Crystal & Symmetry & System & Functional & Result & measured \\
\hline
Al₆N₅P & Cm, no. 8 & -1% biaxial strain parallel to (001) & r²SCAN & calculated band gap 1.0 eV & - \\
Ge₂Sc₂STe₄ & Cm, no. 8 & - & GGA-PBE & volume 28 Å³/atom & - \\
24R-ZnS & R3m & +3% biaxial strain in the (11-20) plane, other dimensions held & GGA-PBE & hole mass (harmonic mean over directions) 0.404 m_e; energy relative to the unstrained cell 16.50 meV/atom; mean in-plane stress, positive in tension 4.332 GPa & unstrained ZnS (phase not stated): hole mass 0.58 m_e \\
Mo3Co & P4/mmm & - & PET-OMat-S (machine-learned potential) & energy of formation 0.2 eV/atom & - \\
ordered WS₁.₅Se₀.₅ & P3̄m1, no. 164 & - & GFN1-xTB (tight binding) & energy relative to the P3m1 order 1.401 meV/atom & - \\
Ta₂WTi & C2/m, no. 12 & C2/m atomic arrangement with 44% mixed pairs & GGA-PBEsol & volume 17 Å³/atom & - \\
PbSnSi₆ & R3m, no. 160 & - & GGA-PBEsol & volume 24 Å³/atom & - \\
Ge₃Cl₈ & P2₁/c, no. 14 & - & rSCAN & calculated band gap 1.8 eV & - \\